First-principles data

Within r²SCAN+rVV10, the neutral H interstitial in monoclinic Hf3SnSe8 (P2/m) (24-atom simulation cell, with respect to the elemental phases) (remark: doubtful: it includes the strain energy of another functional's geometry) is found to have a formation energy E_f of 0.47 eV.

tetragonal ordered AgGa0.5Al0.5O2 (I-4) was studied in vdW-DF3-opt2, where its calculated bandgap equals 0.31 eV.

A S-on-Br substitution in tetragonal potassium bromoplatinite (P4/mmm) (site fraction 1/16) was studied in r²SCANh (remark: doubtful: the result may have an error that comes from the set-up or the analysis), where its largest atomic spin magnetic moment equals 0.406 μ_B.

Within DFT (r2SCAN), rhombohedral Zr2TiMoC4 (R3m) is found to have an a-axis lattice constant of 3.202 Å and a c-axis lattice parameter of 31.29 Å.

A (100) slab of orthorhombic lanthanum disulphide (8.0 Å thick film) was studied in HISS (remark: doubtful: the cells may differ in a second way, such as a distortion that only some of them made, so their differences needn't come from the stated change), where its calculated minimum direct energy gap equals 3.021 eV.

Within DFT (r2SCAN), a (10-10) slab of hexagonal Y3Pd2Ga3Ge (P-62m) (6.4 Å thick film) is found to have an E_vac − EF of 3.24 eV.

Within SevenNet-0+D3(BJ) (machine-learned potential), a 2D sheet of monoclinic ordered In0.75Ga0.25Se (Pm) (thickness 1 layer) is found to have a cleavage energy Ecl of 0.29 J/m2.

Within HISS, a (110) slab of cubic MgNbRuAl (F-43m) (8.8 Å thick film) is found to have a calculated bandgap of 0.00 eV.